{"compound": "RuC2", "space_group": "Immm", "method": "r²SCAN+rVV10", "average DOS within approximately ±0.4 eV of the Fermi level [states/eV per atom]": 0.256}
{"compound": "BiInSb2Te6", "space_group": "Imm2", "method": "PET-OMAD-S (machine-learned potential)", "minimum optical phonon frequency ω_min at the Γ point (imaginary modes negative) [cm^-1]": 12.32}
{"compound": "HfS2Te2V", "space_group": "P-3m1", "method": "rVV10+SOC", "net magnetization [μB/atom]": 0.22}
{"compound": "CdLiPTe4", "space_group": "I-4", "system": "-1.6% uniaxial strain along [110]", "method": "GGA-PBEsol", "minimum optical phonon frequency ω_min at the Γ point (imaginary modes negative) [cm^-1]": 23.18}